(110) surface of rock salt (Fm-3m) ZnO, in H2O at Δμ = -1.5 eV (reference: free H2O molecule at 0 K), lowest-γ termination found; r2SCAN+rVV10 (remark: not checked against measurements); surface water coverage: 5.8 H2O per nm²